- CsAgMgTe₂ (I4̄m2, #119), constrained to the CsAgCdTe₂ lattice: r2SCAN meta-GGA mean nearest-neighbour (NN) spacing 3.097 Å, avg. NN distance at the Mg site (8 neighbors) 3.073 Å